DFT results

* ScAl2 [Fd-3m], Sc self-interstitial, Sc-Sc dumbbell on Sc's site, oriented about ⟨1-10⟩: RPBE + dilute-defect thermodynamics (remark: not checked against measurements) effective defect formation energy E_f,eff from the local Arrhenius slope of concentration at 300 °C, stoichiometric compound 5.17 eV, effective formation energy at 300 °C with 0.2 at.% excess Al 6.09 eV, effective formation energy at 300 °C with 0.2 at.% excess Sc 4.26 eV
* vanadium disilicide [P6222], vanadium vacancy: r²SCAN + dilute-defect thermodynamics (remark: this method missed its lab check on diffusion in compounds) effective defect formation energy E_f,eff from the local Arrhenius slope of concentration at 300 °C, stoichiometric compound 2.09 eV, effective formation energy at 300 °C with 0.2 at.% excess Si 0.00 eV, effective formation energy at 300 °C with 0.2 at.% excess V 3.47 eV
* titanium disilicide [Cmcm], Ti on the Si site, site of multiplicity 4 and symmetry m2m, lowest such form found: PBEsol + dilute-defect thermodynamics (remark: not checked against measurements) effective defect formation energy E_f,eff from the local Arrhenius slope of concentration at 300 °C, stoichiometric compound 2.26 eV, effective formation energy at 300 °C with 0.2 at.% excess Si 3.83 eV, effective formation energy at 300 °C with 0.2 at.% excess Ti -0.01 eV
* Al2Ca [Fd-3m], interstitial Al, Al-Al dumbbell on Al's site, lowest such form found: PBEsol + dilute-defect thermodynamics (remark: not checked against measurements) effective defect formation energy E_f,eff from the local Arrhenius slope of concentration at 300 °C, stoichiometric compound 3.09 eV, effective formation energy at 300 °C with 0.2 at.% excess Al 2.65 eV, effective formation energy at 300 °C with 0.2 at.% excess Ca 3.64 eV